Calculated properties

compound; space group; system; method; calculated energy band gap [eV]
LiSbS2; Pnma; -; DSH; 2.71
orthorhombic Cs2KRbAu4Se4; No. 44; uniaxial ε_[100] = +2%, ε_⊥ = 0; WC; 1.67
monoclinic Al2Si2O7; No. 12; -; DD-r²SCANH; 9.29
tetragonal Y2O2BrI; No. 99; +6.75% shear deformation between [110] and [001]; rVV10; 3.28